{"compound": "TaN", "space_group": "P-62m", "method": "rev-vdW-DF2", "remark": "not checked against measurements", "heat of formation [eV per atom]": -1.3, "lab value": "TaN (phase not stated): formation enthalpy = -58.2 kcal/mol (298 K)"}
{"compound": "hydroxylated monoclinic ZrO2(-111), with 4.5 bridging OH per nm²", "system": "(ethylcyclopentadienyl)(pyrrolyl)ruthenium adsorbed, 1.33 nm² cell", "method": "transition-state theory on optB88-vdW//r²SCAN+rVV10", "remark": "not checked against measurements", "Arrhenius desorption activation energy of the intact molecule at 250 °C [eV]": 1.58, "log10 of the first-order rate constant for molecular desorption in s⁻¹ at 150 °C": -0.2, "log10 of the first-order rate constant for molecular desorption in s⁻¹ at 250 °C": 3.4, "log10 of the first-order rate constant for molecular desorption in s⁻¹ at 350 °C": 5.8, "log10 of the first-order rate constant for molecular desorption in s⁻¹ at 450 °C": 7.6}
{"compound": "Mo(110): cyclo[CCH2CH(O)CHCHCH]* → cyclo[CCHCH(O)CHCHCH]* + H*", "method": "optB88-vdW//rev-vdW-DF2", "remark": "the same calculation in rev-vdW-DF2 missed its lab check", "energy barrier for the surface reaction from the adsorbed initial state [eV]": 0.54}
{"compound": "amorphous ternary oxide containing gallium and zinc in a mole ratio of 2 to 1", "system": "Ga atom (bonded to 4 O; 4.00 Å from the defect) at an O vacancy holding two H (charge 0; as two H on metals; the missing O was bonded to 3 Ga; nearest metals Ga at 1.6 Å, Ga at 2.2 Å, Ga at 3.1 Å, Zn at 3.2 Å and Ga at 3.3 Å)", "method": "r2SCAN", "remark": "not checked against measurements; a learned potential made the glass; with the core hole its sign may differ", "initial-state ΔBE(Ga 1s) vs. the Ga mean in the defect-free film [eV]": 0.61, "defect-induced initial-state shift in the Ga 1s binding energy of the same atom [eV]": -0.08}
{"compound": "the gas-phase insertion WF6 + SiH2 → W(SiH2F)F5", "method": "ωB97M-V//ωB97X-D3(BJ)", "remark": "this method missed its lab check on activation energies", "enthalpic barrier at 298 K from infinitely separated reactants along the singlet reaction path [kJ/mol]": 13.1}
{"compound": "(Al + Ta)-doped rutile TiO2 (8-f.u. cell, Ti sites substituted with 1 Al and 1 Ta)", "system": "(110) epilayer, 0% biaxial strain, most stable atomic arrangement identified, sp. gr. Cm", "method": "r²SCAN+rVV10", "remark": "not checked against measurements; for one orientation of the dopants", "ΔE_strain relative to the unstrained structure [meV per formula unit]": 0.0, "in-plane stress (σxx + σyy)/2 (tensile positive) [GPa]": 0.0}
{"compound": "Si-Si bond cleavage in SiH2(SiH3)-SiH3 (a cluster model of silicon) by NH2O⁻ in aqueous solution", "system": "3 additional explicit water molecules, 1 M etchant, associative pathway, not the lowest path found", "method": "LC-ωPBE-D3(BJ)/SMD//B3LYP-D4", "remark": "this method missed its lab check", "activation free energy at 25 °C (largest rise from the reactants or any earlier minimum) [kJ/mol]": 83.9}
{"compound": "exchange reaction IrF6(g) + AlH3(g) → IrHF5(g) + AlH2F(g)", "method": "ωB97X-D3(BJ)", "interatomic distance R(Ir-H) of the newly created bond in the first product [Å]": 1.59, "MBO of the newly formed Ir–H bond in product 1": 0.88, "Hirshfeld charge of Ir in the first product [e]": 0.77, "new Al–F bond length in the second product [Å]": 1.66, "MBO(Al–F) for the new bond in the second product": 1.08, "net charge on Al in the second product from Hirshfeld population analysis [e]": 0.61}
{"compound": "vacancy-compensated Mg-doped wurtzite AlN (Mg on 18.8% of cation sites, vacancies on 6.25% of N sites)", "system": "zero stress, one Al39Mg9N45 special quasirandom structure (SQS)", "method": "r²SCAN+rVV10", "volumetric mass density [g/cm³]": 3.013, "effective polar phonon frequency perpendicular to the c axis [cm^-1]": 634, "effective polar phonon frequency along c [cm^-1]": 553}
{"compound": "4H-SiC", "space_group": "P63mc", "system": "P on C's site next to a vacancy of Si, on the hexagonal site of Si and the quasi-cubic site of C, net spin 1 μB at charge 0 and 0 μB at charge -1", "method": "r2SCAN", "remark": "the same atoms are lower as another defect; the spin is unsure; it has rearranged away from the named sites; such values missed their lab check", "Franck–Condon shift dFC in charge state 0, from the geometry of charge state -1 [eV]": 1.66}
{"compound": "the gas-phase dissociation NiO(OH)⁺ → Ni(OH) + O⁺", "method": "ωB97M-V//ωB97X-D3(BJ)", "remark": "not checked against measurements; a ground state's spin is unsure", "energy of dissociation at 0 K [eV]": 6.82}
{"compound": "the reaction CH3N(CH)CH3* → CH3N(C)CH3* + H* on Rh(111)", "method": "optB88-vdW//rev-vdW-DF2", "remark": "the same calculation in rev-vdW-DF2 missed its lab check", "energy barrier for the surface reaction from the adsorbed initial state [eV]": 0.53}
{"compound": "gas-phase dissociation Cu(OMe) → Cu + OCH3", "method": "ωB97M-V//ωB97X-D3(BJ)", "remark": "not checked against measurements", "BDE(0 K) [eV]": 2.46}
{"compound": "zinc(II) oxide", "space_group": "P6_3mc, No. 186", "system": "(10-10) IDB*, εzz = +3% (z ∥ plane normal), enthalpy at the corresponding fixed σzz", "method": "HSE06 on r²SCAN geometries", "remark": "not checked against measurements", "fault energy per unit area [mJ/m²]": 115}
{"compound": "a 3-atom W cluster on TiN(111), with a full layer of NH in the places of the next N", "system": "unreacted with the surface", "method": "PBEsol", "remark": "the same calculation in r2SCAN+rVV10 missed its lab check; rests on an intact structure that is metastable against reacting with the surface; an idealized termination", "energy of the heaped or upright form less the flat-lying form [eV]": -3.63}
{"compound": "diffusion of the Ti self-interstitial along the coincidence interface of C54 TiSi2(001) with bcc Ta(110)", "system": "matched at 6:15 surface cells, rotated by 10.7°, Ta strained by 1.6% and 0.2%, with a the shortest axis and c the longest", "method": "PBEsol", "remark": "the same calculation in r2SCAN missed its lab check; an idealized interface", "Em along [110] [eV]": 2.36, "migration activation energy in-plane, at right angles to [110] [eV]": 2.36}
{"compound": "SiI3OH adsorbed on Si-terminated Mo3Si(110)", "method": "RPBE//rev-vdW-DF2", "remark": "the same calculation in rev-vdW-DF2 missed its lab check", "energy of adsorption (negative = exothermic) [eV]": -0.75, "formation energy w.r.t. H2O(g) + SiH4(g) + HI(g) + H2(g) [eV]": -3.17}
{"compound": "α-germanium monoselenide", "system": "Zn_i", "method": "HSE06", "remark": "a lower state may be missing; this method missed its lab check", "(2+/0) transition level above the valence band [eV]": 0.70, "(2+/0) transition level below the conduction band [eV]": 0.65}
{"compound": "hydroxylated (-111) face of monoclinic-phase HfO2 bearing 2.3 terminal and 2.3 bridging OH groups per square nanometer", "system": "Hf atom (bonded to 4 I, and to O of the surface) of intact adsorbed HfI4, areal coverage of 0.76 per square nanometer", "method": "PBEsol ΔSCF on r²SCAN+rVV10 geometries", "remark": "its lab check passed, but had no case like this; its calibration, in a metal, may not carry over; at best metastable, as a reacted form is lower; a bond of the surface opens; less sure for a transition metal in a compound", "EB(Hf 4f7/2) (adsorbate-free surface E_vac = 0, calibrated to one experimental line) [eV]": 21.74}
{"compound": "HfO2:(La,Ta) in the polar Pca2₁ phase, on 3.12% and 3.12% of cation sites respectively", "system": "zero stress, one Hf30LaTaO64 special quasirandom structure (SQS)", "method": "r²SCAN+rVV10", "remark": "not checked against measurements", "Hill average of the bulk modulus, KH [GPa]": 221, "G_VRH [GPa]": 116}
{"compound": "NbPSe", "space_group": "Immm, No. 71", "system": "relaxed using the r2SCAN functional, a the shortest axis and c the longest", "method": "HSE06 + Boltzmann transport with a constant mean free path", "remark": "the same calculation in r2SCAN missed its lab check; a component's sign depends on the scattering that is assumed; so anisotropic that a polycrystal's value can lie far from the mean", "low-field Hall coefficient R0 for H ∥ a at T = 295 K [×10⁻¹⁰ m³/C]": -0.067, "low-field Hall coefficient R0 for H ∥ b at T = 295 K [×10⁻¹⁰ m³/C]": -11.6, "low-field ordinary Hall coefficient RH at 295 K for B ∥ c [×10⁻¹⁰ m³/C]": -5.08, "directionally averaged low-field Hall coefficient R0 at T = 295 K [×10⁻¹⁰ m³/C]": -5.58}
{"compound": "breakdown of CoH(PF2)(PF3) already adsorbed on Al/Co-terminated CoAl(110) into CoH(PF2)* and PF3*", "method": "harmonic transition-state theory on RPBE//rev-vdW-DF2", "remark": "an earlier saddle may be higher", "base-10 logarithm of the forward reaction rate constant in s⁻¹ at 200 °C": 1.6, "base-10 logarithm of the forward reaction rate constant in s⁻¹ at 300 °C": 3.5, "base-10 logarithm of the forward reaction rate constant in s⁻¹ at 400 °C": 4.8, "log10 kb (s⁻¹ per site, unit coverages) at 300 °C": 3.3}
{"compound": "H-saturated Si(100)-2×1 (two H per dimer, one on each Si)", "system": "band of the Si-Cl stretch of Cl bonded to Si (mixed with the motion of the slab's own bonds; one mode per cell) at the reacting site after the step Si-H* + HfCl4 → Si-Cl* + HfHCl3, 1.2 nm² per periodic cell", "method": "PBEsol", "remark": "the product may have lower forms", "wave number (harmonic) [cm^-1]": 515}
{"compound": "hydrolytic Si–N scission by the acid H3O⁺(aq) in a Si(NHSiH3)(NH2)2-NHSiH3 cluster representing silicon nitride", "system": "associative pathway, 3 additional explicit waters, etchant concentration 1 mol/L", "method": "r²SCAN-D4/SMD//B3LYP-D4", "remark": "this method missed its lab check; in ωB97M-V/SMD it lies below a neighboring minimum, so is no barrier from that side", "Gibbs free energy of TS3 (3 H transfers) relative to the separated reactants at 25 °C [kJ/mol]": -15.6, "TS4 Gibbs energy ΔG referenced to the separate reactants at 25 °C (transfer of hydrogen) [kJ/mol]": -10.8}
{"compound": "amorphous ZrO2 on amorphous Al2O3", "system": "Zr atom (bonded to 5 O at 1.97 to 2.26 Å and 1 H at 1.97 Å; bonded to the added H; 0.9 Å into the amorphous ZrO2 from the interface) at interstitial H (charge -1; 0.1 Å into the amorphous Al2O3 from the interface) in a stack", "method": "PBEsol ΔSCF on HSE06 geometries", "remark": "atoms' shifts narrowly missed their lab check; one small model of the interface", "Zr 3d chemical shift from the average binding energy in the bulk-like region of the amorphous ZrO2 in the absence of the defect [eV]": -0.37, "initial-state component of the Zr 3d binding-energy shift, referenced to the average peak position inside the pristine a-ZrO2 [eV]": -0.43, "final-state term in ΔEB(Zr 3d), taking the interior mean of the defect-free amorphous ZrO2 as zero [eV]": 0.06}
{"compound": "H–Pt pair (neutral atoms, isolated)", "system": "lowest-energy electronic solution found, classical scattering integral over the repulsive part of the pair potential, energy as ECM", "method": "scalar-relativistic PBE0", "remark": "not checked against measurements", "σMT(E = 100 eV) [Å²]": 1.16, "σMT(E = 300 eV) [Å²]": 0.593, "σMT(E = 1000 eV) [Å²]": 0.233, "σMT(E = 3000 eV) [Å²]": 0.0860}
{"compound": "a shorted capacitor of tetragonal (P4mm) PbTiO3 (001) between Cr(001) electrodes", "system": "17 cation planes thick, ending in PbO, bcc Cr strained to fit the film, abrupt single-domain model", "method": "RPBE on r²SCAN+rVV10 geometries", "remark": "the same calculation in r2SCAN+rVV10 missed its lab check; carriers spilled into the film in r2SCAN+rVV10, so barriers and fields reflect a pinned band edge, not the interface; includes any change in the interface's bonding", "electron barrier with polarization pointing away from the electrode minus that with it pointing toward the electrode [eV]": -0.15}
{"compound": "ruthenium metal", "space_group": "P6_3/mmc, No. 194", "system": "unsupported 1.76-nm-thick nanosheet with (11-20) faces, made, 13 monolayers", "method": "r2SCAN", "remark": "this method missed its lab check on elements' work functions; magnetic here, unlike the bulk, perhaps spuriously", "work function [eV]": 4.34}
{"compound": "alpha-cristobalite SiO2 (101) surface carrying 4.9 × 10¹⁴ single silanols/cm²", "system": "band of the symmetric C-H stretch of CH2 bonded to C and N (the lower in wavenumber of 2 such; one mode per cell) at the reacting site after the step O-H* + Hf(NEtMe)4 → O-Hf(NEtMe)3* + HNEtMe, 1.6 nm² per periodic cell", "method": "r²SCAN+rVV10", "remark": "such values missed their lab check in r2SCAN+rVV10; the product may have lower forms", "wave number (harmonic) [cm^-1]": 2916, "anharmonicity-corrected wavenumber (Morse model) [cm^-1]": 2778, "harmonic wavenumber with deuterium substituted for hydrogen [cm^-1]": 2122}
{"compound": "MgCu2-type Al2La", "method": "r²SCAN + Boltzmann transport", "remark": "this method missed its lab check; the mean free path is too short for Boltzmann transport to be reliable", "electron-phonon resistivity ρe-ph at T = 295 K [uOhm cm]": 51.3, "electron-phonon resistivity ρe-ph at T = 373 K [uOhm cm]": 65.9, "electron-phonon resistivity ρe-ph at T = 673 K [uOhm cm]": 114}
{"compound": "gas-phase dissociation RhMe(CO)4 → Rh(CO)4 + CH3", "method": "B2GP-PLYP-D3(BJ)//ωB97X-D3(BJ)", "remark": "not checked against measurements", "BDE(0 K) [eV]": 2.09}
{"compound": "pseudomorphic Pt on Pd(100)", "method": "r²SCAN+rVV10", "remark": "this method missed its lab check on wetting; the program warned about an electronic state; the slab's magnetism may be an artefact", "energy change per atom on transferring metal from its unstrained bulk to monolayer 1 (negative when it wets) [eV]": 0.12, "formation energy per atom of monolayer 2 relative to the unstrained bulk metal [eV]": 0.03, "formation energy per atom of monolayer 3 relative to the unstrained bulk metal [eV]": -0.01, "formation energy of the first monolayer per unit area, from the bulk metal and the bare substrate [J/m^2]": 0.25, "Eb per atom at 1 ML vs. free atoms (positive = bound) [eV]": 5.99, "energy per atom to bury the first monolayer beneath the top substrate layer [eV]": -0.16}